## tetragonal Ag9In2Bi (P4/mmm, no. 123), In_i[0], supercell size: 24 atoms
r2SCAN+SOC results
DOS near E_F (about ±0.4 eV): 0.264 states/eV per atom